First-principles data

We ran r2SCAN on HSE06 geometries on silicon substituting for gallium neighboring calcium substituting for gallium in beta-gallium oxide (space group C2/m, #12) (defect charge +1, S = 1/2, Ga positions (4 × O, d_avg = 1.84 Å) and (6 × O, d_avg = 2.00 Å), ~C1 point symmetry) and found that its total spin-up minus spin-down population of the Ca atoms is 0.00 electrons, its total spin-up minus spin-down population of the Ga atoms is -0.02 electrons, its total spin-up minus spin-down population of the O atoms is 1.02 electrons and its total spin-up minus spin-down population of the Si atoms is 0.00 electrons.